Computed values

When one N atom replacing one O atom in amorphous In-Ga-Zn oxide (In:Ga:Zn atomic ratio 3:1:2) (first coordination shell of the O site before defect formation: Zn 1.93 Å, In 2.17 Å, Zn 2.22 Å, In 2.26 Å) is calculated with r2SCAN (remark: a learned potential made the glass; not checked against measurements, and a related check on crystals missed; a single hole may be bound too weakly; one site in one model), the effective correlation energy U is 0.39 eV.
We ran PBEsol with a finer k-mesh on r²SCAN+rVV10 geometries on a metal–ferroelectric–metal stack (P4mm BaTiO3 (001) film, CoAl (001) electrodes with Co termination, short-circuited) (17 cation-containing layers, TiO2 facing the electrodes, CoAl of CsCl type strained into registry with the film, atomically abrupt, monodomain) (remark: the same calculation in r2SCAN+rVV10 missed its lab check; carriers spilled into the film in r2SCAN+rVV10, so barriers and fields reflect a pinned band edge, not the interface; includes any change in the interface's bonding) and found that its change in the electron barrier on polarization switching (pointing away from the electrode minus toward it) is 0.55 eV.
We ran r²SCAN-D4//ωB97X-D3(BJ) on a ligand-transfer intermediate in the gas-phase reaction TaCl5 + Al(CH3)3 → Ta(CH3)Cl4 + Al(CH3)2Cl (singlet, both breaking and forming bonds present) (remark: not checked against measurements) and found that its enthalpy at 298 K relative to the separated reactants is -76.9 kJ/mol.
When one H2 molecule in amorphous SiBCN with 8% H (modelled as Si28B24N54C8H10) (at one cell's lowest site, centred 2.31 Å from the nearest atom of the undisturbed glass, closest contact H to H 2.31 Å) is calculated with r²SCAN+rVV10 (remark: not checked against measurements; the glass is a bond-switching model; for the intact gas, which may also react with the glass), the solution energy (from the free gas, negative if bound) is -0.16 eV and the zero-point correction to the solution energy is 0.07 eV.
We ran PBE0-D3(BJ) on the gas-phase reaction Sn(nPr)Cl3 → SnHCl3 + propene and found that its magnitude of the transition state's imaginary frequency is 888 cm-1, its C-H distance in the transition state (breaking bond) is 1.802 Å, its Sn-C distance in the transition state (breaking bond) is 2.234 Å and its Sn-H distance in the transition state (forming bond) is 1.829 Å.
When the reaction CH3OH* → CH3* + OH* on Si-terminated NiSi2(111) is calculated with r²SCAN+rVV10//rev-vdW-DF2 (remark: not checked against measurements), the reaction energy (each species adsorbed separately) is -2.33 eV.
We ran RPBE + dilute-defect thermodynamics on antisite Al on the Cu sublattice (Al_{Cu}) in CuAl [C2/m] (Wyckoff multiplicity 2, site symmetry 2/m, β = 125°) (remark: not checked against measurements) and found that its effective (Arrhenius) formation energy at 300 °C (stoichiometric crystal) is 0.44 eV, its effective (Arrhenius) formation energy at 300 °C (0.2 at.% excess Al) is -0.07 eV and its effective (Arrhenius) formation energy at 300 °C (0.2 at.% excess Cu) is 0.78 eV.
We ran HSE06-D3(BJ)//r²SCAN+rVV10 on the reaction Ga(OiPr)* + F* + iPrOH(g) → Ga(OiPr)2* + HF(g) at a top Ga atom (originally bonded to 3 F and 2 O) on fluorinated β-Ga2O3(010), with 11.6 F per nm² (1.37 nm² cell) (remark: not checked against measurements; a state may be metastable; the surface is metastable, as it has a lower form) and found that its reaction energy of the ligand's uptake is -0.08 eV.
When gaseous 4-NCC6H4NH2⁻ (doublet, anion of: 4-aminobenzonitrile) is calculated with ωB97X-D3(BJ) (remark: more diffuse functions might bind the anion more; the ion is at best metastable), the zero-point energy is 3.052 eV.
When the reaction [Cu(H2O)6]²⁺ + C2H6O7P2²⁻ ⇌ [Cu(C2H6O7P2)(H2O)3] + 3 H2O in aqueous solution (ligand, in any protonation state: 1-hydroxyethane-1,1-diphosphonate) is calculated with PBE0-D3(BJ)/SMD//B3LYP-D4 with no outer waters (remark: the same calculation in ωB97M-V/SMD missed its lab check; the method's mean absolute error on like measurements is 8.8 log units), the log10 of the binding constant at 25 °C is 18.9.
We ran r²SCAN+rVV10 on MoOCl4 on TiN(111) covered by a full layer of O at the positions the next N atoms would take (adsorbed as the whole molecule, 1.08 per square nanometre) (remark: an idealized termination; a bond of the surface opens) and found that its net Bader charge on the adsorbate is -0.62 e, its work function change on adsorption is 0.11 eV and its magnitude of the adsorbate's Hirshfeld spin moment is 0.98 μB.
We ran LAK on r²SCAN geometries on a Zn atom (bonded to 4 O; 2.59 Å from the defect) at interstitial H (charge -1; as H on metal; nearest metals Zn at 1.6 Å, Zn at 1.9 Å, Zn at 2.6 Å, Ga at 2.8 Å and Zn at 3.2 Å) in amorphous multicomponent oxide with In, Ga and Zn cations in a mole ratio of 1:1:2 (remark: such values missed their lab check; a learned potential made the glass; usually not the lowest form at this charge) and found that its quadrupole coupling C_Q of ⁶⁷Zn is -15.0 MHz.
When polar orthorhombic (Pca21) ZrO2 with Lu on 6.25% of the cation sites and Nb on 6.25% of the cation sites (zero stress, single Zr28Lu2Nb2O64 SQS, single domain, axis 1 ∥ long axis, axis 3 ∥ P (fluorite reference)) is calculated with r2SCAN (remark: not checked against measurements), the elastic constant C44 is 84 GPa, the elastic constant C55 is 80 GPa and the elastic constant C66 is 118 GPa.
We ran HSE06 on r²SCAN geometries on an O atom (bonded to 1 In, 1 Ga and 2 Zn at 1.91 to 2.16 Å) in amorphous multicomponent oxide with In, Ga and Zn cations in a mole ratio of 2:1:1 (defect-free, melt-quenched sample 3) (remark: such values missed their lab check; a learned potential made the glass) and found that its quadrupole coupling C_Q of ¹⁷O is -3.12 MHz.
When In_Si in MoSi2(112) (tetragonal phase, Si termination, depth 2.5 Å) is calculated with BEEF-vdW on rescaled rev-vdW-DF2 geometries (remark: the same calculation in rev-vdW-DF2 missed its lab check on pure metals), the substitution energy (In taken from gaseous InH3 minus 3/2 H2, Si returned to solid Si) is 0.66 eV and the segregation energy (from the like site 4.4 Å deep, negative if this site is favored) is 0.28 eV.
We ran ωB97M-V//ωB97X-D3(BJ) on gaseous ReO2F⁻ (anion of: fluorodioxorhenium) and found that its ground-state spin multiplicity is 2.
We ran r²SCAN+rVV10 on the removal of one surface atom as H2O(g) on initially bare α-quartz SiO2(0001), closed by siloxane bridges, after adsorbing 1.4 HCl per nm² (1.44 nm² cell) (remark: not checked against measurements; a rebuilt layer, which a real surface needn't reach; an upper bound) and found that its removal energy (at the easiest site found, with any ligands taken from the surface) is 4.97 eV.
We ran rev-vdW-DF2 on the (0001) facet of Ti5Si3, Si/Ti-terminated, with adsorbed CH3C (slab area 1.44 × 10⁻¹⁴ cm² per cell) (remark: the program warned about an electronic state) and found that its work function (6.9 per nm²) is 3.09 eV, its mean Bader charge per adsorbate (6.9 per nm²) is -1.52 e, its work function (8.3 per nm²) is 2.96 eV, its mean Bader charge per adsorbate (8.3 per nm²) is -1.52 e, its work function (9.0 per nm²) is 3.43 eV and its mean Bader charge per adsorbate (9.0 per nm²) is -1.50 e.
When N at a substitutional site adjacent to an interstitial H atom (N_{C}–H_{i}) in C (carbon) [Fd-3m] (charge 0, C3v symmetry, local vibrational mode: the 2nd highest of 2, a bend or wag of H across its bonds to C and N, 2-fold degenerate) is calculated with r2SCAN, the harmonic wavenumber is 1455 cm-1 and the harmonic wavenumber (from the fewer displacements used to compare functionals) is 1457 cm-1.
When gaseous TaF4(OtBu) is calculated with PBE0-D3(BJ), the shortest Ta-F distance (centre to ligand) is 1.864 Å, the longest Ta-F distance (centre to ligand) is 1.882 Å, the Ta-O distance (centre to ligand) is 1.819 Å, the intrinsic atomic orbital charge on the central Ta is 2.15 e and the Bader charge on the central Ta is 3.19 e.
We ran r²SCAN+rVV10 on the reaction O-H* + Ru(EtCp)2 → O-Ru(EtCp)* + EtCpH (Ru(EtCp)2 = bis(ethylcyclopentadienyl)ruthenium) on Cu2O(100) with 5.6 bridging OH/nm² (model of native copper oxide) (1.43 nm² of surface per supercell) (remark: not checked against measurements) and found that its reaction energy (from the separated reactants to the adsorbed products) is 0.31 eV, its reaction energy (from the separated reactants to the separated products) is 1.41 eV, its reaction energy (from the separated reactants to the separated products, with the surface annealed) is 1.22 eV and its desorption energy of the gaseous product is 1.10 eV.
We ran r2SCAN on Pd migration by the vacancy mechanism in C54 TiSi2 [Fddd] (path: the lowest for long-range travel, on Ti's site, paired with a vacancy of Ti) (remark: not checked against measurements) and found that its migration barrier is 4.36 eV.
When missing O atom with S added, near the boundary of amorphous SiO2 on amorphous InGaZnO4 (in the amorphous InGaZnO4, 1.3 Å away from interface 1) is calculated with HISS (remark: one site in one model; includes a wider rearrangement of the stack; not checked against measurements), the binding energy (positive if bound) relative to a free S atom (charge +1 before and after) is 3.11 eV.
We ran HSE06 on r²SCAN geometries on the O atom (of those within 4 Å) whose 1s level changes most at an O vacancy holding one H (charge -1; with two electrons trapped on metals) in amorphous In-Ga-Zn oxide (In:Ga:Zn = 1:3:2) (remark: such values missed their lab check; a learned potential made the glass; some sites may ionize in a larger cell; some sites aren't minima in HSE06; some sites include a lasting rearrangement of the glass; most sites are probably less stable than at charge +1) and found that its size of the quadrupole coupling C_Q of ¹⁷O (mean over 17 sites) is 4.26 MHz, its size of the quadrupole coupling C_Q of ¹⁷O (lowest of 17 sites) is 2.07 MHz, its size of the quadrupole coupling C_Q of ¹⁷O (highest of 17 sites) is 6.49 MHz and its scatter (1σ) of the size of the quadrupole coupling C_Q of ¹⁷O (over 17 sites) is 1.17 MHz.